Simulation summary

an isolated pair of neutral Mn and Te atoms, lowest electronic state found, classical scattering by the repulsive part of the potential, by centre-of-mass energy
functional: scalar-relativistic PBE0
remark: not checked against measurements
transport cross section at 100 eV: 4.58 Å²
transport cross section at 300 eV: 2.84 Å²
transport cross section at 1000 eV: 1.49 Å²
transport cross section at 3000 eV: 0.782 Å²

cleavage of the Ti-N bond by aqueous Cl⁻ in the Ti(OH)<sub>3</sub>-NHTi(OH)<sub>3</sub> cluster model of an oxidized Ti nitride surface, 3 additional explicit waters, etchant concentration 1 mol/L, via initial coordination of the entering group to the metal
functional: LC-ωPBE-D3(BJ)/SMD//B3LYP-D4
remark: this method missed its lab check; the change with temperature is unreliable; a lower path may exist; the metal has fewer neighbors than in many solids, so may react far more easily than its film; the metal may hold too few waters; ωB97M-V's barriers on metals are below measured ones; forms with a further bridge, which can be much lower, were left out
log10 of the pseudo-first-order Eyring rate constant per bond in s⁻¹ at 80 °C and 1 mol/L etchant: -4.7

gas-phase negative ion formation via e⁻ + NO<sub>2</sub> → NO + O⁻
functional: PBE0-D3(BJ)//ωB97X-D3(BJ)
remark: not checked against measurements
thermodynamic threshold energy at 0 K: 2.00 eV

a-InGaZnO (In:Ga:Zn = 1:3:6), O atom (bonded to 4 Zn at 1.91 to 2.08 Å), pristine structure from quench run 1
functional: LAK on r²SCAN geometries
remark: such values missed their lab check; a learned potential made the glass
¹⁷O quadrupole coupling C_Q (eQV_zz/h): 3.00 MHz

MgAg2Cd (Fm-3m), averaged over orientations, single crystal with fully diffuse surfaces
functional: r²SCAN + a Boltzmann size-effect model
remark: not checked against measurements; its bulk resistivity comes from a calculation that missed its lab check
resistivity at 295 K for a film thickness of 5 nm: 12.7 μΩ cm
resistivity at 295 K for a film thickness of 10 nm: 8.81 μΩ cm
resistivity at 295 K for a film thickness of 20 nm: 6.64 μΩ cm
resistivity at 295 K for a film thickness of 50 nm: 5.24 μΩ cm

amorphous In-Ga-Zn oxide (In:Ga:Zn = 3:1:2), In atom (bonded to 5 O; 3.51 Å from the defect) at interstitial H (charge -1; as H on metal; nearest metals In at 1.7 Å, Zn at 2.4 Å, Zn at 2.4 Å, Zn at 2.5 Å and In at 2.8 Å)
functional: LAK on r²SCAN geometries
remark: such values missed their lab check, which had only other elements; a learned potential made the glass; usually not the lowest form at this charge
¹¹⁵In NMR quadrupolar coupling parameter C_Q: 242 MHz

Mg + Ag system (two neutral atoms in free space), lowest state found, classical two-body scattering using the repulsive portion of V(R), COM collision energy
functional: scalar-relativistic ωB97M-V
remark: not checked against measurements
transport cross section at 100 eV: 3.64 Å²
transport cross section at 300 eV: 2.18 Å²
transport cross section at 1000 eV: 1.07 Å²
transport cross section at 3000 eV: 0.510 Å²

bare Mo(110) slab, O atom (in C5MoO5; bonded to C, and to 2 Mo of the surface) of the adsorbed product of the step Mo(CO)6 → Mo(CO)5* + CO*, coverage = 0.89/nm2
functional: RPBE ΔSCF on r²SCAN+rVV10 geometries
remark: its lab check passed, but had no case like this; the product may have lower forms
O 1s core-level binding energy (CLBE, Fermi-level reference, aligned to one measured peak): 531.30 eV

Lu-doped wurtzite Ga<sub>0.75</sub>Sc<sub>0.25</sub>N with Lu on 4.17% of cation sites, zero pressure, one Ga<sub>34</sub>Sc<sub>12</sub>Lu<sub>2</sub>N<sub>48</sub> SQS
functional: hybrid DFT (HSE06)
remark: the same calculation in r2SCAN+rVV10 missed its lab check
basal-plane high-frequency permittivity ε<sub>∞</sub>,11, 3 ∥ c: 5.35
high-frequency relative permittivity ε<sub>∞</sub> along c: 5.47

AlClI<sub>3</sub>(a) → AlClI<sub>2</sub>(a) + I(a) on IrAl(110)-Al/Ir
functional: rev-vdW-DF2
remark: this method missed its lab check; a bond is so stretched that an adsorbate may be little more than its pieces; the saddle has no imaginary mode on a rigid slab; further bonds break past the saddle
activation energy from the adsorbed reactant: 0.02 eV

aqueous-phase Si–O bond scission in the SiO<sub>2</sub> cluster model Si(OH)<sub>3</sub>-OSi(OH)<sub>3</sub> by HF in the presence of H<sub>3</sub>PO<sub>4</sub>, reactants plus 3 explicit H2O, preformed etchant complex conc. 1 M, associative mechanism
functional: ωB97M-V/C-PCM//B3LYP-D4
remark: this method missed its lab check
overall free-energy barrier ΔG‡ (25 °C, largest climb from the reactants or any earlier minimum): 64.8 kJ/mol
decadic logarithm of the Eyring–Polanyi rate per bond in s⁻¹ at 25 °C with the pre-formed etchant complex at 1 mol dm⁻³: 1.4

Si(100)-(2×1) passivated with one H per dimer atom (two per dimer), etch step Cl2(g) → Cl (on its neighbour Si) + Cl (on the site's own Si), with the surface's Si-Si (the named bond) parted (the first reaction of Cl2 near the Si-Si dimer bond of (*Si)2(*SiH)SiH), periodic surface cell, 1.18 nm² in area
functional: transition-state theory on HSE06-D3(BJ)//r²SCAN+rVV10 with a ωB97M-V cluster correction
remark: r2SCAN+rVV10 missed its lab check on barriers; another bond may react more easily
common logarithm of the reaction frequency per free site in s⁻¹ at 25 °C, gas supplied at 1 Torr: -8.6
common logarithm of the reaction frequency per free site in s⁻¹ at 250 °C, gas supplied at 1 Torr: -3.6
common logarithm of the reaction frequency per free site in s⁻¹ at 600 °C, gas supplied at 1 Torr: -0.9
lg(k/s⁻¹) at 25 °C, reactant already adsorbed: -2.1
lg(k/s⁻¹) at 250 °C, reactant already adsorbed: 4.0